When K₂AgCuTe₂ in P-6m2 is calculated with DFT-PBEsol, the harmonic average of the effective mass of holes over crystal directions is 0.131 m₀, the Voigt–Reuss–Hill shear modulus is 17.47 GPa, the E_VRH is 43.85 GPa, the C11 is 84.64 GPa and the C12 is 37.98 GPa.